Simulation summary

With DFT-PBEsol, we obtain for CrTi8 (I4/mmm) a density of states within about 0.2 eV of the Fermi energy of 1.830 states/eV per atom.

Calculations on InPd3 (Pm-3m) (+2.4% biaxial strain parallel to (110)) with PET-OMAD-S (machine-learned potential) yield an atomic volume of 16.0 Å^3/atom.

Calculations on MoNbSe4 (P-3m1) (-3% uniaxial strain parallel to [11-20]) with r2SCAN+D3(BJ) yield an atomic volume of 20.9 Å^3/atom.

With DFT-r2SCAN, we obtain for cadmium germanium diphosphide (Amm2) a density of states within about 0.4 eV of the Fermi energy of 0.222 states/eV per atom.